DFT results

Crystal & Space group & Case & Theory & Remark & Result \\
\hline
trigonal TiSnS$_{3}$Se & #156 & neutral Se on the Ti site ($\mathrm{Se_{Ti}}$), 24-atom simulation cell, with respect to the elemental phases & PET-OMat-S+D3(BJ) (machine-learned potential) & - & formation energy E$_{f}$ 4.5 eV \\
trigonal Pt$_{2}$Ga$_{3}$ & #164 & Au-for-Pt substitution ($\mathrm{Au_{Pt}}$), site fraction 1/12 & r²SCAN+rVV10 & - & DOS within ~0.4 eV of E$_{F}$ 0.213 states/eV per atom \\
Bi$_{2}$Sb$_{2}$SeTe$_{5}$ & - & neutral Te monovacancy ($\mathrm{V_{Te}}$) (site 3 of 5) in a sheet, 20-atom supercell & HSE06 hybrid DFT & doubtful & CBM depth below vacuum 4.7 eV \\
Ca2AuN & P21/m & O substituting for N, 1 in 8 & MACE-MPA-0 (machine-learned potential) & - & substitution energy E$_{sub}$ -4.4 eV \\